First-principles data

r²SCAN gives monoclinic Nb2Se3 [C2/m] a ρλ along the worst axis of 84.8 ×10⁻¹⁶ Ω m² and a current spin polarisation P of 4 %.
r²SCAN gives Ti3Nb13 [Amm2] a ρλ along the worst axis of 6.14 ×10⁻¹⁶ Ω m².
r2SCAN+rVV10 gives rhombohedral PaEuAs2 [R-3m] a ρλ along the worst axis of 63.8 ×10⁻¹⁶ Ω m².
r²SCAN gives NbV2Sb [Ama2] a ρλ along the worst axis of 42.6 ×10⁻¹⁶ Ω m².
r2SCAN+rVV10 predicts that tetragonal ZnFeSrP [P4/nmm] has a ρλ along the worst axis of 67.8 ×10⁻¹⁶ Ω m².
r²SCAN gives monoclinic Sn2Cr3Se6 [C2/m] a ρλ along the worst axis of 65.9 ×10⁻¹⁶ Ω m² and a current spin polarisation P of 89 %.
r²SCAN gives rhombohedral AgNi3Si6 [R-3m] a ρλ along the worst axis of 65.1 ×10⁻¹⁶ Ω m².
r²SCAN gives Hf2ZrZn3 [P4/mmm] a ρλ along the worst axis of 48.2 ×10⁻¹⁶ Ω m².
r²SCAN predicts that tetragonal ReEuBa2O6 [I4/m] has a ρλ along the worst axis of 46.9 ×10⁻¹⁶ Ω m² and a current spin polarisation P of 100 %.
r²SCAN gives tetragonal NiMo4Nb5 [P4/mmm] a ρλ along the worst axis of 17.7 ×10⁻¹⁶ Ω m².
r²SCAN gives trigonal PdIr2Mg6 [P-3m1] a ρλ along the worst axis of 24.6 ×10⁻¹⁶ Ω m².
r²SCAN gives rhombohedral ZnRh2Ba [R3m] a ρλ along the worst axis of 106 ×10⁻¹⁶ Ω m² and a current spin polarisation P of 27 %.